At the r2SCAN ΔSCF level, a Ga atom (neighbours O at 1.87, 1.88, 2.02, 2.03 and 2.09 Å; nearest metal In at 3.03 Å; 2.71 Å from the defect) at interstitial H (charge +1; as a hydroxyl; nearest metals In at 2.5 Å, In at 2.7 Å, In at 2.7 Å, Ga at 2.7 Å and Ga at 2.8 Å) in InGaZnO$_4$ in the amorphous phase (remark: not checked against measurements; a learned potential made the glass; without the cell's charged background, about 0.2 eV higher per unit of positive charge) shows a Ga 2p core-level shift (CLS) from the mean Ga binding energy in the pristine film of 0.47 eV.

According to HSE06 ΔSCF on r2SCAN geometries, an O monovacancy next to O-site C in beta-Ga$_2$O$_3$ (charge +2, on the O site with 4 Ga at 1.87 to 2.08 Å and the O site with 3 Ga at 1.84 to 1.94 Å, atom: Ga with 4 O at 1.88 to 2.19 Å and 1 C at 1.97 Å, 2.0 Å from the defect) (remark: such values missed their lab check, which had only other elements) has a gallium 2p core-electron binding energy minus its value at the same site in the defect-free lattice of 0.40 eV and a Ga 2p binding energy minus its site-averaged value in the defect-free lattice of 0.35 eV.